DFT results

- Co2Fe, slab model of the (0001) surface, ~12 Å slab cut parallel to {111} of the cubic parent structure, with Ir occupying the outermost Co sites: GGA-PBEsol electron work function 5.31 eV
- Ag2GaLi (space group Fm-3m): LDA (VWN) electronic DOS in a window of about ±0.2 eV centered on the Fermi energy 0.281 states/eV per atom, mean Fermi speed 11.77 10⁵ m/s
- LaO4Ta(010) (space group P2/c), 5.7 Å thick film: r²SCAN E_surf 0.66 J/m2
- tetradymite-type Sb2SeTe2 (space group R-3m), sheet, 2 layers: DFT-LDA E_vac − E_VBM 4.97 eV